Simulation summary

Formula, Case, Theory, Remark, Result
a-In–Ga–Zn–O with cation ratio In:Ga:Zn = 2:1:1, "O atom (bonded to 3 In and 1 Ga; 2.71 Å from the defect) at an O vacancy (charge +2; the missing O was bonded to 3 In and 1 Zn; nearest metals In at 2.2 Å, In at 2.4 Å, In at 2.4 Å, Zn at 2.9 Å and Ga at 3.5 Å)", LAK on r²SCAN geometries, such values missed their lab check; a learned potential made the glass; includes a lasting rearrangement of the glass, ¹⁷O C_Q 1.94 MHz
a-In–Ga–Zn–O with cation ratio In:Ga:Zn = 1:4:1, "O atom (bonded to 3 Ga at 1.81 to 1.97 Å), pristine, quenched model 8", LAK on r²SCAN geometries, such values missed their lab check; a learned potential made the glass, ¹⁷O C_Q 3.86 MHz
a-GaZnO (Ga:Zn = 1:5), "O atom (bonded to 2 Ga and 1 Zn; 2.77 Å from the defect) at interstitial H (charge +1; as a hydroxyl; nearest metals Zn at 2.6 Å, Zn at 2.6 Å, Zn at 2.7 Å, Zn at 3.1 Å and Ga at 3.4 Å)", LAK on r²SCAN geometries, such values missed their lab check; a learned potential made the glass; includes a lasting rearrangement of the glass, ¹⁷O C_Q 4.64 MHz
a-InZnO (In:Zn = 2:1), "O atom (bonded to 1 In and 3 Zn; 2.98 Å from the defect) at interstitial H (charge -1; as H on metal; nearest metals Zn at 1.7 Å, In at 2.1 Å, In at 2.2 Å, In at 3.0 Å and In at 3.0 Å)", DFT (r2SCAN), such values missed their lab check; a learned potential made the glass; usually not the lowest form at this charge, ¹⁷O C_Q 2.69 MHz; EFG asymmetry parameter η 0.66
a-InGaO (In:Ga = 3:1), "O atom (bonded to 4 In at 2.10 to 2.33 Å), pristine, quenched model 7", LAK on r²SCAN geometries, such values missed their lab check; a learned potential made the glass, ¹⁷O C_Q -2.58 MHz
a-InGaO (In:Ga = 2:1), "O atom (bonded to 3 In; to 3 In and 1 Ga without the defect; 3.33 Å from the defect) at an O vacancy holding one H (charge -1; as H on metal; the missing O was bonded to 2 In and 1 Ga; nearest metals In at 1.9 Å, In at 2.0 Å, Ga at 2.8 Å, In at 3.4 Å and In at 3.4 Å)", HSE06 on r²SCAN geometries, "such values missed their lab check; a learned potential made the glass; it may ionize in a larger cell; metals trap two of the electrons, and in HSE06 such forms are almost never as stable as charge +1; includes a lasting rearrangement of the glass", ¹⁷O C_Q 5.25 MHz
a-GaZnO (Ga:Zn = 5:1), "O atom (bonded to 3 Ga and 1 Zn at 1.86 to 2.10 Å), pristine, quenched model 8", r²SCAN with semicore states, such values missed their lab check; a learned potential made the glass, ¹⁷O C_Q -3.47 MHz
a-InGaO (In:Ga = 1:5), "O atom (bonded to 1 In and 2 Ga; 2.73 Å from the defect) at an O vacancy holding one H (charge -1; as H on metal; the missing O was bonded to 3 Ga; nearest metals Ga at 1.8 Å, Ga at 1.8 Å, Ga at 2.0 Å, Ga at 3.3 Å and Ga at 3.6 Å)", LAK on r²SCAN geometries, "such values missed their lab check; a learned potential made the glass; metals trap two of the electrons, and in HSE06 such forms are almost never as stable as charge +1", ¹⁷O C_Q 4.47 MHz
a-In–Ga–Zn–O with cation ratio In:Ga:Zn = 2:1:3, "O atom (bonded to 1 Ga and 3 Zn at 1.86 to 2.16 Å), pristine, quenched model 6", LAK on r²SCAN geometries, "such values missed their lab check; a learned potential made the glass; the sign means little, as η is near 1", ¹⁷O C_Q 3.48 MHz
a-In–Ga–Zn–O with cation ratio In:Ga:Zn = 4:1:1, "O atom (bonded to 4 In; 3.73 Å from the defect) at an O vacancy holding one H (charge +1; as H on metal; the missing O was bonded to 4 In; nearest metals In at 2.1 Å, In at 2.2 Å, In at 2.3 Å, In at 2.8 Å and In at 3.8 Å)", LAK on r²SCAN geometries, such values missed their lab check; a learned potential made the glass, ¹⁷O C_Q -1.30 MHz
amorphous Ga2O3, "O atom (bonded to 3 Ga; 3.63 Å from the defect) at interstitial H (charge -1; as a hydroxyl; nearest metals Ga at 2.5 Å, Ga at 2.5 Å, Ga at 2.8 Å, Ga at 2.9 Å and Ga at 3.1 Å)", DFT (r2SCAN), such values missed their lab check; a learned potential made the glass; metals trap two of the electrons, ¹⁷O C_Q 5.60 MHz; EFG asymmetry parameter η 0.09
amorphous In-Ga-Zn oxide (In:Ga:Zn = 5:1:3), "O atom (bonded to 2 In and 2 Zn; 2.46 Å from the defect) at an O vacancy (charge +2; the missing O was bonded to 1 In and 3 Zn; nearest metals Zn at 2.2 Å, In at 2.2 Å, Zn at 2.3 Å, Zn at 2.3 Å and In at 2.8 Å)", HSE06 on r²SCAN geometries, such values missed their lab check; a learned potential made the glass, ¹⁷O C_Q 1.92 MHz
a-In–Ga–Zn–O with cation ratio In:Ga:Zn = 1:1:4, "O atom (bonded to 2 In and 2 Zn; 2.79 Å from the defect) at an O vacancy with one H 3.6 Å away (charge -1; as H on metal; the missing O was bonded to 2 In and 2 Zn; the metals nearest to the vacant site are In at 1.8 Å, In at 2.1 Å, Zn at 2.3 Å, Zn at 2.4 Å and In at 3.5 Å)", HSE06 on r²SCAN geometries, "such values missed their lab check; a learned potential made the glass; it may ionize in a larger cell; metals trap two of the electrons, and in HSE06 such forms are almost never as stable as charge +1; the sign means little, as η is near 1", ¹⁷O C_Q 3.69 MHz
a-InGaO (In:Ga = 1:1), "O atom (bonded to 1 In and 2 Ga; 3.49 Å from the defect) at interstitial H (charge -1; as a hydroxyl; nearest metals Ga at 2.3 Å, Ga at 2.6 Å, In at 2.6 Å, Ga at 2.7 Å and In at 2.7 Å)", LAK on r²SCAN geometries, "such values missed their lab check; a learned potential made the glass; metals trap two of the electrons, and in HSE06 such forms are almost never as stable as charge +1; includes a lasting rearrangement of the glass", ¹⁷O C_Q 4.04 MHz
a-InGaZnO4 model prepared by cooling at 3 K/ps, "O atom (bonded to 2 In and 1 Ga; 3.84 Å from the defect) at interstitial H (charge -1; as a hydroxyl; nearest metals Zn at 2.5 Å, In at 2.6 Å, In at 2.7 Å, In at 2.7 Å and In at 2.7 Å)", LAK on r²SCAN geometries, "such values missed their lab check; a learned potential made the glass; metals trap two of the electrons, and in HSE06 such forms are almost never as stable as charge +1; includes a lasting rearrangement of the glass", ¹⁷O C_Q 4.98 MHz
amorphous In-Ga-Zn oxide (In:Ga:Zn = 1:1:2), "O atom (bonded to 2 In and 1 Ga; to 2 In, 1 Ga and 1 Zn without the defect; 3.36 Å from the defect) at an O vacancy with one H 4.8 Å away (charge -1; as H on metal; the missing O was bonded to 1 In and 2 Zn; the metals nearest to the vacant site are In at 1.4 Å, Zn at 2.0 Å, Zn at 2.5 Å, Zn at 3.1 Å and Zn at 3.3 Å)", DFT (r2SCAN), "such values missed their lab check; a learned potential made the glass; metals trap two of the electrons, and in HSE06 such forms are almost never as stable as charge +1", ¹⁷O C_Q 4.21 MHz; EFG asymmetry parameter η 0.68
a-In–Ga–Zn–O with cation ratio In:Ga:Zn = 3:2:1, "O atom (bonded to 1 In and 2 Ga; 3.41 Å from the defect) at an O vacancy holding one H (charge +1; as H on metal; the missing O was bonded to 1 In, 1 Ga and 1 Zn; nearest metals Ga at 1.7 Å, In at 2.0 Å, Zn at 3.2 Å, Ga at 3.2 Å and In at 3.7 Å)", DFT (r2SCAN), such values missed their lab check; a learned potential made the glass; includes a lasting rearrangement of the glass, ¹⁷O C_Q 4.08 MHz; EFG asymmetry parameter η 0.20
a-In–Ga–Zn–O with cation ratio In:Ga:Zn = 10:1:1, "O atom (bonded to 2 In and 1 Ga; 2.63 Å from the defect) at an O vacancy with one H 2.3 Å away (charge -1; as H on metal; the missing O was bonded to 3 In; the metals nearest to the vacant site are In at 1.5 Å, In at 1.9 Å, In at 2.3 Å, In at 3.1 Å and In at 3.5 Å)", LAK on r²SCAN geometries, "such values missed their lab check; a learned potential made the glass; it may ionize in a larger cell; metals trap two of the electrons, and in HSE06 such forms are almost never as stable as charge +1", ¹⁷O C_Q -4.31 MHz
a-InGaO (In:Ga = 1:2), "O atom (bonded to 2 In and 1 Ga; 2.61 Å from the defect) at an O vacancy with one H 4.3 Å away (charge +1; as H on metal; the missing O was bonded to 1 In and 2 Ga; the metals nearest to the vacant site are Ga at 1.9 Å, In at 2.0 Å, Ga at 2.3 Å, In at 2.9 Å and Ga at 3.5 Å)", DFT (r2SCAN), such values missed their lab check; a learned potential made the glass, ¹⁷O C_Q 4.19 MHz; EFG asymmetry parameter η 0.21
amorphous In-Ga-Zn oxide (In:Ga:Zn = 2:3:1), "O atom (bonded to 1 In and 3 Ga at 1.88 to 2.30 Å), defect-free, quenched sample 5", r²SCAN with semicore states, such values missed their lab check; a learned potential made the glass, ¹⁷O C_Q -2.16 MHz
a-InZnO (In:Zn = 1:5), "O atom (bonded to 5 Zn; to 4 Zn without the defect; 3.49 Å from the defect) at an O vacancy (charge +2; the missing O was bonded to 4 Zn; nearest metals Zn at 2.0 Å, Zn at 2.1 Å, Zn at 2.3 Å, Zn at 2.5 Å and Zn at 3.3 Å)", HSE06 on r²SCAN geometries, such values missed their lab check; a learned potential made the glass; includes a lasting rearrangement of the glass, ¹⁷O C_Q -2.89 MHz
amorphous In-Ga-Zn oxide (In:Ga:Zn = 2:1:2), "O atom (bonded to 2 Ga and 1 Zn at 1.84 to 1.98 Å), defect-free, quenched sample 7", LAK on r²SCAN geometries, such values missed their lab check; a learned potential made the glass, ¹⁷O C_Q 3.73 MHz
amorphous In-Zn oxide (In:Zn = 1:2), "O atom (bonded to 2 In and 2 Zn; 3.38 Å from the defect) at interstitial H (charge +1; as a hydroxyl; nearest metals Zn at 2.4 Å, Zn at 2.5 Å, Zn at 2.6 Å, In at 2.7 Å and Zn at 3.0 Å)", LAK on r²SCAN geometries, such values missed their lab check; a learned potential made the glass, ¹⁷O C_Q 1.88 MHz
a-In–Ga–Zn–O with cation ratio In:Ga:Zn = 3:1:2, "O atom (bonded to 2 In and 1 Zn; 2.77 Å from the defect) at an O vacancy with one H 2.8 Å away (charge -1; as H on metal; the missing O was bonded to 2 In, 1 Ga and 1 Zn; the metals nearest to the vacant site are In at 1.5 Å, In at 2.1 Å, Zn at 2.2 Å, Ga at 2.2 Å and Ga at 3.4 Å)", DFT (r2SCAN), "such values missed their lab check; a learned potential made the glass; metals trap two of the electrons, and in HSE06 such forms are almost never as stable as charge +1", ¹⁷O C_Q 3.54 MHz; EFG asymmetry parameter η 0.84